formula & system & functional & remark & result \\
\hline
amorphous phase of InGaZnO4 (270 K/ps quench) & O atom (neighbours Ga at 1.98 Å (which has 5 O), In at 2.07 Å (4 O), In at 2.08 Å (5 O); 3.18 Å from the defect) at an O vacancy (charge +2; the missing O was bonded to 2 In, 1 Ga and 1 Zn; nearest metals In at 2.3 Å, Zn at 2.5 Å, In at 3.0 Å, Ga at 3.3 Å and Ga at 3.4 Å), convolved with a 1 eV broadening function, energies calibrated on the observed peak of ZnO & LAK with a full core hole on r2SCAN geometries & not checked against measurements; a learned potential made the glass; includes a lasting rearrangement of the glass & cross section at the 1st of 2 maxima in the O K-edge NEXAFS spectrum 0.99 Mb; cross section at the 2nd of 2 maxima in the O K-edge NEXAFS 0.61 Mb \\
a-GaZnO (Ga:Zn = 1:2) & O atom (neighbours Zn at 1.85 Å (which has 4 O), Zn at 1.88 Å (4 O), Zn at 1.89 Å (4 O)), defect-free, melt-quenched sample 7, broadened by 1 eV, energy scale aligned to the experimental peak of ZnO & LAK with a full core hole on r2SCAN geometries & not checked against measurements; a learned potential made the glass & cross section at the 1st of 4 maxima in the O K-edge NEXAFS spectrum 0.77 Mb; cross section at the 2nd of 4 maxima in the O K-edge NEXAFS 0.86 Mb; O K-edge absorption cross section at the 3rd of 4 peaks 0.43 Mb; σ_peak (O K-edge, peak 4 of 4) 0.47 Mb \\